[r2SCAN] In5Te (No. 65): In 5s PDOS at EF (states/eV/In atom) = 0.10, In 5p PDOS at EF (states/eV/In atom) = 0.33, Te 5s PDOS at EF (states/eV/Te atom) = 0.049, Te 5p PDOS at EF (states/eV/Te atom) = 0.29
[r2SCAN] L12 Cu3Au (No. 221): Cu 3d PDOS at EF (states/eV/Cu atom) = 0.088, Au 5d PDOS at EF (states/eV/Au atom) = 0.081
[r2SCAN] YScZn (Pnma): Y 4d PDOS at EF (states/eV/Y atom) = 0.26, Sc 3d PDOS at EF (states/eV/Sc atom) = 0.34, Zn 3d PDOS at EF (states/eV/Zn atom) = 0.007
[r2SCAN] MgTa3Fe8 (No. 156): Ta 5d PDOS at EF (states/eV/Ta atom) = 0.90, Fe 3d PDOS at EF (states/eV/Fe atom) = 0.56